DFT results

Calculations on antipolar orthorhombic Pbca ZrO2 with 3.12% uncompensated O vacancies on the O sites (epitaxially constrained to the polar phase's -2% biaxially strained (111) plane, in its own most stable orientation, Zr32O62 cell) with PBEsol (remark: not checked against measurements) yield an energy relative to the polar Pca21 film of -21.4 meV per formula unit. With PBEsol, we obtain for Sn-doped polar orthorhombic ZrO2 (Pca2₁) with Sn on 6.25% of cation sites (on a (111) polar-phase template at -2% epitaxial strain, in its own energetically favored orientation, one Zr30Sn2O64 quasirandom configuration) (remark: not checked against measurements) an energy relative to the polar Pca21 film of -0.4 meV per formula unit. Calculations on HfO2 in the tetragonal P42/nmc structure with Al replacing 12.5% of the cations, charge-balanced by vacancies on 3.12% of the O sites (on a (111) polar-phase template at -2% epitaxial strain, in its own energetically favored orientation, one Hf28Al4O62 quasirandom configuration) with r²SCAN+rVV10 (remark: this method missed its lab check; a more distorted form of the stress-free polar phase is lower; the tetragonal cell is distorted, and is tetragonal only on average) yield an energy relative to the polar Pca21 film of -71.4 meV per formula unit. Calculations on monoclinic P21/c ZrO2 with 6.25% cation-site Ga doping and 1.56% of O sites vacant for charge compensation (on a (111) polar-phase template at +3% epitaxial strain, in its own energetically favored orientation, one Zr30Ga2O63 quasirandom configuration) with r²SCAN+rVV10 (remark: not checked against measurements; the polar phase is strongly distorted) yield an energy relative to the polar Pca21 film of -16.6 meV per formula unit. Calculations on monoclinic P21/c Hf0.5Zr0.5O2 with 12.5% cation-site Sc doping and 3.12% of O sites vacant for charge compensation (on a (001) polar-phase template at 0% epitaxial strain, in its own energetically favored orientation, one Hf14Zr14Sc4O62 quasirandom configuration) with r²SCAN+rVV10 (remark: not checked against measurements) yield an energy relative to the polar Pca21 film of -25.6 meV per formula unit. With r²SCAN, we obtain for polar orthorhombic HfO2 (space group Pca2_1) with 6.25% of the cations replaced by Al and 6.25% by Nb (on a (001) polar-phase template at 0% epitaxial strain, in its own energetically favored orientation, one Hf28Al2Nb2O64 quasirandom configuration) (remark: not checked against measurements) an energy relative to the polar Pca21 film of 0.0 meV per formula unit. With LDA, we obtain for polar orthorhombic (Pca21) Hf0.5Zr0.5O2 (on a (011) polar-phase template at -1% epitaxial strain, in its own energetically favored orientation, one Hf16Zr16O64 quasirandom configuration) (remark: not checked against measurements) an energy relative to the polar Pca21 film of 0.0 meV per formula unit. Calculations on Sc-substituted polar orthorhombic HfO2 with Sc on 6.25% of cation sites and 1.56% of the O sites vacant to compensate it (on a (001) polar-phase template at 0% epitaxial strain, in its own energetically favored orientation, one Hf30Sc2O63 quasirandom configuration) with r²SCAN+rVV10 (remark: not checked against measurements) yield an energy relative to the polar Pca21 film of 0.0 meV per formula unit. Calculations on antipolar orthorhombic (Pbca) ZrO2 (clamped to the polar phase's (011) plane at -2% biaxial strain, in its own lowest orientation) with r²SCAN (remark: not checked against measurements) yield an energy relative to the polar Pca21 film of -15.2 meV per formula unit. Calculations on the antipolar Pbca phase of ZrO2 with Y substituted on 12.5% of the cation sites and 3.12% of the O sites vacant for charge compensation (on a (111) polar-phase template at 0% epitaxial strain, in its own energetically favored orientation, one Zr28Y4O62 quasirandom configuration) with LDA (remark: not checked against measurements; a more distorted form of the stress-free polar phase is lower) yield an energy relative to the polar Pca21 film of -21.4 meV per formula unit. Calculations on Sr-substituted polar orthorhombic Hf0.5Zr0.5O2 with Sr on 3.12% of cation sites and 1.56% of the O sites vacant to compensate it (on a (001) polar-phase template at 0% epitaxial strain, in its own energetically favored orientation, one Zr16Hf15SrO63 quasirandom configuration) with LDA (remark: not checked against measurements) yield an energy relative to the polar Pca21 film of 0.0 meV per formula unit. Calculations on polar orthorhombic HfO2 (space group Pca2_1) with 6.25% of the cations replaced by Y and 6.25% by Nb (on a (001) polar-phase template at -2% epitaxial strain, in its own energetically favored orientation, one Hf28Y2Nb2O64 quasirandom configuration) with r²SCAN+rVV10 (remark: not checked against measurements) yield an energy relative to the polar Pca21 film of -23.3 meV per formula unit. With r²SCAN, we obtain for tetragonal (P42/nmc) Hf0.5Zr0.5O2 with Mg on 3.12% of the cation sites and compensating vacancies on 1.56% of the O sites (clamped to the polar phase's (001) plane at +1% biaxial strain, in its own lowest orientation, one quasi-random Zr16Hf15MgO63 cell) (remark: the same calculation in r2SCAN+rVV10 missed its lab check; the tetragonal cell is distorted, and is tetragonal only on average) an energy relative to the polar Pca21 film of 44.8 meV per formula unit. With LDA, we obtain for Hf0.5Zr0.5O2, tetragonal, S.G. P42/nmc, N on 3.12% of anion sites, compensating O vacancies on 1.56% of O sites (on a (111) polar-phase template at 0% epitaxial strain, in its own energetically favored orientation, one Hf16Zr16O61N2 quasirandom configuration) (remark: the same calculation in r2SCAN+rVV10 missed its lab check) an energy relative to the polar Pca21 film of 16.2 meV per formula unit. With LDA, we obtain for monoclinic P21/c ZrO2 doped with 6.25% Ce on the cation sites (on a (001) polar-phase template at +2% epitaxial strain, in its own energetically favored orientation, one Zr30Ce2O64 quasirandom configuration) (remark: not checked against measurements) an energy relative to the polar Pca21 film of -57.8 meV per formula unit. With r²SCAN, we obtain for lanthanum and tantalum co-doped tetragonal-phase HfO2 (P42/nmc), at 6.25% and 6.25% of cation sites, respectively (on a (001) polar-phase template at -2% epitaxial strain, in its own energetically favored orientation, one Hf28La2Ta2O64 quasirandom configuration) (remark: the same calculation in r2SCAN+rVV10 missed its lab check; the tetragonal cell is distorted, and is tetragonal only on average) an energy relative to the polar Pca21 film of 15.8 meV per formula unit. With r²SCAN+rVV10, we obtain for Gd-substituted polar orthorhombic HfO2 with Gd on 6.25% of cation sites and 1.56% of the O sites vacant to compensate it (on a (111) polar-phase template at +3% epitaxial strain, in its own energetically favored orientation, one Hf30Gd2O63 quasirandom configuration) (remark: not checked against measurements) an energy relative to the polar Pca21 film of 0.0 meV per formula unit. With HSE06 on r²SCAN+rVV10 geometries, we obtain for monoclinic P21/c Hf0.5Zr0.5O2 with 6.25% cation-site Ca doping and 3.12% of O sites vacant for charge compensation (on a (001) polar-phase template at 0% epitaxial strain, in its own energetically favored orientation, one Hf15Zr15Ca2O62 quasirandom configuration) (remark: not checked against measurements) an energy relative to the polar Pca21 film of -42.0 meV per formula unit. Calculations on Hf0.5Zr0.5O2 in the tetragonal P42/nmc structure with Be replacing 3.12% of the cations, charge-balanced by vacancies on 1.56% of the O sites (on a (001) polar-phase template at +2% epitaxial strain, in its own energetically favored orientation, one Zr16Hf15BeO63 quasirandom configuration) with LDA (remark: the same calculation in r2SCAN+rVV10 missed its lab check; the tetragonal cell is distorted, and is tetragonal only on average) yield an energy relative to the polar Pca21 film of 17.5 meV per formula unit. Calculations on Ga-substituted polar orthorhombic Hf0.5Zr0.5O2 with Ga on 12.5% of cation sites and 3.12% of the O sites vacant to compensate it (on a (001) polar-phase template at 0% epitaxial strain, in its own energetically favored orientation, one Hf14Zr14Ga4O62 quasirandom configuration) with HSE06 on r²SCAN+rVV10 geometries (remark: not checked against measurements) yield an energy relative to the polar Pca21 film of 0.0 meV per formula unit. Calculations on Ce-doped polar orthorhombic HfO2 (Pca2₁) with Ce on 12.5% of cation sites (on a (001) polar-phase template at 0% epitaxial strain, in its own energetically favored orientation, one Hf28Ce4O64 quasirandom configuration) with r²SCAN (remark: not checked against measurements) yield an energy relative to the polar Pca21 film of 0.0 meV per formula unit. Calculations on polar orthorhombic ZrO2 (space group Pca2_1) with 6.25% of the cations replaced by Y and 6.25% by Nb (on a (001) polar-phase template at +2% epitaxial strain, in its own energetically favored orientation, one Zr28Y2Nb2O64 quasirandom configuration) with PBEsol (remark: not checked against measurements) yield an energy relative to the polar Pca21 film of -9.9 meV per formula unit. With LDA, we obtain for polar orthorhombic (Pca21) Hf0.5Zr0.5O2 with Sr on 6.25% of the cation sites and compensating vacancies on 3.12% of the O sites (clamped to the polar phase's (001) plane at 0% biaxial strain, in its own lowest orientation, one quasi-random Hf15Zr15Sr2O62 cell) (remark: not checked against measurements) an energy relative to the polar Pca21 film of 0.0 meV per formula unit. Calculations on tetragonal ZrO2:Ti (P42/nmc, Ti at 12.5% of cations) (on a (001) polar-phase template at -2% epitaxial strain, in its own energetically favored orientation, one Zr28Ti4O64 quasirandom configuration) with PBEsol (remark: the same calculation in r2SCAN+rVV10 missed its lab check) yield an energy relative to the polar Pca21 film of 14.6 meV per formula unit.